{"compound": "decomposition of surface-bound SiH2Cl2 to surface-bound SiH2Cl and chlorine adatom on Mo(111)", "method": "optB88-vdW//rev-vdW-DF2", "remark": "not checked against measurements", "reaction energy for separately adsorbed reactants and products [eV]": -2.05}
{"compound": "CNH2(a) → NH2(a) + C(a), RhAl(110), Al/Rh termination", "method": "rev-vdW-DF2", "remark": "not checked against measurements", "reaction energy for separately adsorbed reactants and products [eV]": 0.88}
{"compound": "decomposition of surface-bound O3 to surface-bound O2 and oxygen adatom on Pt(111)", "method": "rev-vdW-DF2", "remark": "not checked against measurements", "reaction energy for separately adsorbed reactants and products [eV]": -1.66}
{"compound": "the reaction Pt(acac)* + H* → Pt* + Hacac* on Si-terminated PtSi(011) (axes b < a < c)", "system": "Hacac: acetylacetone (enol), acac: acetylacetonate", "method": "r2SCAN+rVV10//rev-vdW-DF2", "remark": "this method puts whole depositions too far uphill", "reaction energy for separately adsorbed reactants and products [eV]": 1.20}
{"compound": "amorphous Ta2O5 with 4.7 OH/nm²", "system": "reaction MoCl5 → MoCl4* + Cl* at a full inhibitor layer of butanethiol (bound by BuSH + OH* → C4H9S* + H2O; 3.1 per nm²), 1.27 nm² periodic slab model", "method": "optB88-vdW//r2SCAN+rVV10", "remark": "not checked against measurements; one patch of a glass that a learned potential made; other bonds change too; the slab has a lower form", "ΔE, separated reactants → adsorbed products [eV]": -0.58}
{"compound": "amorphous MoO3 with 4.1 OH/nm² (model of the native oxide on Mo)", "system": "reaction Mo(NMe2)4 → Mo(NMe2)3* + NMe2* (with one of the surface's O pulled off it and onto the Mo; Mo(NMe2)4 = tetrakis(dimethylamido)molybdenum), 1.46 nm² periodic slab model", "method": "optB88-vdW//r2SCAN+rVV10", "remark": "not checked against measurements; one patch of a glass that a learned potential made", "ΔE, separated reactants → adsorbed products [eV]": -3.88}
{"compound": "the reaction cyclo[CCCH2CHCHCHCHCH]* → cyclo[CCCH2CHCHCCHCH]* + H* on Al/Ir-terminated IrAl(110)", "method": "optB88-vdW//rev-vdW-DF2", "remark": "not checked against measurements", "reaction energy for separately adsorbed reactants and products [eV]": 0.34}
{"compound": "*AlClI → *AlCl + *I on Al3Ti(110) (Al-terminated)", "method": "RPBE//rev-vdW-DF2", "remark": "this method puts whole depositions too far uphill", "reaction energy for separately adsorbed reactants and products [eV]": 0.16}
{"compound": "dissociation of adsorbed CF2CCHC(CF2)O into CFCCHC(CF2)O* and F* on Al-terminated θ-CuAl2(001)", "method": "r2SCAN+rVV10//rev-vdW-DF2", "remark": "not checked against measurements", "reaction energy for separately adsorbed reactants and products [eV]": -2.09}
{"compound": "clean (111) facet of Cu", "system": "reaction Ta(NMe2)5 → Ta(NMe2)4* + NMe2* (Ta(NMe2)5 = pentakis(dimethylamido)tantalum) at a full inhibitor layer of acetic acid (bound by AcOH → C2H3O2* + ½ H2; 6.7 per nm²), 1.48 nm² periodic slab model", "method": "rev-vdW-DF2//r2SCAN+rVV10", "remark": "not checked against measurements; a product has no bond to the surface, and might desorb; a surface atom is drawn up, over an unknown barrier; the inhibitors move aside, over an unknown barrier", "ΔE, separated reactants → adsorbed products [eV]": 1.72}
{"compound": "elementary step ScCl2* + H* → ScCl* + HCl* on Al/Sc-terminated Al3Sc(111)", "method": "RPBE//rev-vdW-DF2", "remark": "this method puts whole depositions too far uphill", "reaction energy for separately adsorbed reactants and products [eV]": 2.52}
{"compound": "COOH* → CO2* + H* on Co/Si-terminated CoSi2(110)", "method": "RPBE//rev-vdW-DF2", "remark": "not checked against measurements", "reaction energy for separately adsorbed reactants and products [eV]": 0.17}
{"compound": "hydroxylated (101) surface of α-cristobalite SiO2, 4.9 OH nm⁻², all single silanols", "system": "reaction O-SiH2(NHtBu)* + NH3 → O-SiH2(NH2)* + tBuNH2 (co-reactant's ligand exchange; following O-H* + SiH2(NHtBu)2 → O-SiH2(NHtBu)* + tBuNH2; the grafted Si is bonded to one O of the surface), 1.63 nm² simulation cell", "method": "rev-vdW-DF2//r2SCAN+rVV10", "remark": "not checked against measurements; the by-product is still bonded", "energy of reaction from isolated reactants to adsorbed products, before any product desorbs [eV]": 0.05, "energy required to desorb the gaseous product [eV]": 0.38}
{"compound": "the reaction AlBrCl2* → AlCl2* + Br* on Al-terminated γ-TiAl(110)", "method": "RPBE//rev-vdW-DF2", "remark": "this method puts whole depositions too far uphill", "reaction energy for separately adsorbed reactants and products [eV]": 0.05}
{"compound": "decomposition of surface-bound RhO2 to surface-bound RhO and oxygen adatom on Rh(111)", "method": "RPBE//rev-vdW-DF2", "remark": "this method puts whole depositions too far uphill", "reaction energy for separately adsorbed reactants and products [eV]": 0.07}
{"compound": "the reaction cyclo[CH2CH2CH2CH2CH]* → cyclo[CH2CH2CH2CHCH]* + H* on N-terminated ε-TaN(10-11)", "method": "rev-vdW-DF2", "remark": "not checked against measurements", "reaction energy for separately adsorbed reactants and products [eV]": -0.78}